Simulation summary

According to r²SCAN, Ca2Zn4In3Ga (space group P-4m2) has a Re εr at 633 nm wavelength of -2.4 and an imaginary part of the dielectric constant at a wavelength of 633 nm of 23. According to r²SCAN, monoclinic Ca3Hf2ZrP6 (space group C2/m) has a Re εr at 633 nm wavelength of 4.7 and an imaginary part of the dielectric constant at a wavelength of 633 nm of 16. According to r²SCAN, tetragonal MgZr5Zn4 (space group P4/mmm) has a Re εr at 633 nm wavelength of 4.1 and an imaginary part of the dielectric constant at a wavelength of 633 nm of 29. According to r²SCAN, rhombohedral SrHfZr2N4 (space group R3m) has a Re εr at 633 nm wavelength of -5.0 and an imaginary part of the dielectric constant at a wavelength of 633 nm of 2.5. According to r²SCAN, YCo3Ga2 (space group P6/mmm) has a Re εr at 633 nm wavelength of -0.21 and an imaginary part of the dielectric constant at a wavelength of 633 nm of 19. According to r²SCAN, tetragonal VWCr2 (space group P4/mmm) has a Re εr at 633 nm wavelength of 16 and an imaginary part of the dielectric constant at a wavelength of 633 nm of 34. According to r²SCAN, monoclinic Ti2NiP (space group P21/m) has a Re εr at 633 nm wavelength of 5.4 and an imaginary part of the dielectric constant at a wavelength of 633 nm of 18. According to r²SCAN, hexagonal Zr2Al3C4 (space group P63/mmc) has a Re εr at 633 nm wavelength of 8.8 and an imaginary part of the dielectric constant at a wavelength of 633 nm of 7.1. At the r²SCAN level, orthorhombic ScPdGa2 (space group Pnma) shows a Re εr at 633 nm wavelength of 4.2 and an imaginary part of the dielectric constant at a wavelength of 633 nm of 27. At the r²SCAN level, Ba3Ca3Ag4 (space group Amm2) shows a Re εr at 633 nm wavelength of -7.4 and an imaginary part of the dielectric constant at a wavelength of 633 nm of 8.1. According to r²SCAN, tetragonal Fe5Zn2Ga (space group I4/mmm) has a Re εr at 633 nm wavelength of -6.2 and an imaginary part of the dielectric constant at a wavelength of 633 nm of 19. According to r²SCAN, LaNi4Sn2 (space group I4/mcm) has a Re εr at 633 nm wavelength of 0.18 and an imaginary part of the dielectric constant at a wavelength of 633 nm of 15. According to r²SCAN, tetragonal FeCoZnGe (space group I-4m2) has a Re εr at 633 nm wavelength of 0.34 and an imaginary part of the dielectric constant at a wavelength of 633 nm of 22. According to r²SCAN, Cu2AgAu2Ga2 (space group C2/m) has a Re εr at 633 nm wavelength of -18 and an imaginary part of the dielectric constant at a wavelength of 633 nm of 15. At the r²SCAN level, monoclinic YMg3Pt2 (space group C2/m) shows a Re εr at 633 nm wavelength of -8.6 and an imaginary part of the dielectric constant at a wavelength of 633 nm of 14. According to r²SCAN, monoclinic CaNbAl11 (space group C2/m) has a Re εr at 633 nm wavelength of -14 and an imaginary part of the dielectric constant at a wavelength of 633 nm of 39.